Computed values

Crystal; Symmetry; Theory; Volume-specific absorption cross-section σ_abs/V of a small sphere in H₂O (400–700 nm) [μm²/μm³]; Volume-specific absorption cross-section σ_abs/V of a small sphere in H₂O (700–1350 nm) [μm²/μm³]
Rh2Mo; Pnma; r2SCAN; 6.2; 2.4
Pd3Pt4Sn; Pmma; r2SCAN; 17; 3.5
Al2IrTa; P4/mmm; r2SCAN; 13; 4.9
CuNi3La2Ge4; P-4m2; r2SCAN; 19; 7.9
Bi2Pd8Te; C2/m; r2SCAN; 18; 5.1
Ac2Zn6Si3; P-62m; r2SCAN; 8.3; 2.8
PtRhZr6; R-3; r2SCAN; 14; 3.8
ZnNi6Nb; P4/mmm; r2SCAN; 11; 2.3